DFT results

According to SCAN, Al1 Bi3 Cs3 Ga2 H3 in R3, no. 146 (remark: doubtful: it includes the strain energy of another functional's geometry) has a CsGaBiH–CsAlBiH mixing energy (P3m1 endmembers as reference) of 2.216 meV/atom.